DFT results

a L21 Fe₂ZrSi(210) slab (no spin) was studied in r2SCAN, where its surface energy equals 2.73 J/m².
Within r2SCAN, the (10-14) surface of BiAu3O6 (R3m) (remark: may be polar) is found to have a surface energy of 0.48 J/m².
Within r2SCAN+U+rVV10, the (101) surface of Cu2CdO4 (I41/a) (remark: may be polar) is found to have a surface energy of 1.78 J/m².
Within r2SCAN, a Mo₂Tc₂C₃(202̄3) slab (P6₃/mmc) is found to have a surface energy of 3.32 J/m².
The (10-18) surface of Ca7Mg2Sb2Te6 (P-3m1) was studied in r2SCAN+rVV10, where its surface energy equals 0.69 J/m².
a Rb₂PtH₄(100) slab (P4₂/mnm) was studied in r2SCAN, where its surface energy equals 0.22 J/m².
Within r2SCAN, a Zr₂W₃Re(021) slab (Pmma) is found to have a surface energy of 3.23 J/m².
a ReGeSb(001) slab (P4/nmm) was studied in PBEsol, where its surface energy equals 0.74 J/m².
Within r2SCAN, the (11-1) surface of Ti2RuIr2GeSi (Cc) (remark: may be polar) is found to have a surface energy of 2.37 J/m².
Within r2SCAN, a TbCoP(112̄4) slab (P6₃/mmc) (no spin) is found to have a surface energy of 1.57 J/m².
Within r2SCAN+rVV10, an Ag₂Ta₄O₁₁(112̄6) slab (R3̄c) is found to have a surface energy of 1.45 J/m².
a TaSbO₅(210) slab (P2/c) was studied in r2SCAN, where its surface energy equals 1.20 J/m².
Within r2SCAN, a Ti₄V₂Ga₂Ge₄C₃(310) slab (Cmc2₁) is found to have a surface energy of 1.51 J/m².
Within r2SCAN, a Ba₄CuZn₃Si₁₉(112̄3) slab (R3c) is found to have a surface energy of 0.92 J/m².
a BeGe₂₀Si₁₀N₄₀(001) slab (Pm) was studied in r2SCAN (remark: may be polar), where its surface energy equals 1.87 J/m².
Within r2SCAN, a Hf₂BN(101̄4) slab (P6₃/mmc) is found to have a surface energy of 2.40 J/m².
an YTaN₂(101̄1) slab (P6₃/mmc) was studied in r2SCAN, where its surface energy equals 2.23 J/m².
a CdPoO₃(011̄2) slab (R3̄) was studied in r2SCAN, where its surface energy equals 0.49 J/m².
a Cs₄CaH₄S(130) slab (I4/m) was studied in r2SCAN+rVV10 (remark: perhaps lowered by a distortion), where its surface energy equals 0.27 J/m².
Within r2SCAN, an IrPd₆Au₂Zn₉(331) slab (Cmmm) is found to have a surface energy of 1.24 J/m².
Within r2SCAN+rVV10, an Al₇As₄PS₃(100) slab (Pmc2₁) is found to have a surface energy of 0.77 J/m².
Within r2SCAN, a Ca₄NiO₆(101̄1) slab (R3̄c) (no spin) is found to have a surface energy of 1.68 J/m².
The (-111) surface of Li2Mg2Hg3Al2S9 (P1) was studied in r2SCAN+rVV10, where its surface energy equals 0.61 J/m².
Within r2SCAN+rVV10, a TlSbF₆(101̄0) slab (R3̄) is found to have a surface energy of 0.24 J/m².